DFT results

CdHg2ZnTe4 [R3m] by vdW-DF3-opt1 (remark: doubtful: it includes the strain energy of another functional's geometry) -> E_form -0.21 eV atom⁻¹
Sc2CH2 [P-3m1, No. 164] by HSE06+D3(BJ) -> lowest zone-center optical phonon frequency (negative if imaginary) 230.1 1/cm
WMoRh6 [P-6m2] by DFT-r2SCAN -> electronic DOS in a window of about ±0.2 eV centered on the Fermi energy 0.770 states/eV per atom
Ti3ZrMg2O10 [Cm, No. 8] by DFT-HSE06 -> highest Γ-point phonon frequency of the simulation cell 790.4 1/cm, ΔE_mix vs. Cmcm MgTi2O5 and Cmcm MgZr2O5 16.67 meV atom⁻¹
AuNiMoTi [P4mm, No. 99] by DFT-PBEsol -> E_form -0.17 eV atom⁻¹
Sn2NiRuTa2 [I-42d, No. 122] by DFT-HSE06 -> calculated minimum direct energy gap 0.987 eV
YCuP2 [I-4m2] by DFT-PBEsol -> lowest zone-center optical phonon frequency (negative if imaginary) 57.43 1/cm, basal-plane resistivity due to electron-phonon scattering at room temperature 64.45 μΩ·cm, phonon-induced electrical resistivity in the c direction at room temperature 72.48 μΩ·cm, EPC constant λ 0.685, electron mean free path (EMFP) at room temperature 4.156 nm
Zn2Au2Ba3As4 [P-3m1, No. 164] by BLYP -> atomic volume 28.5 Å³/atom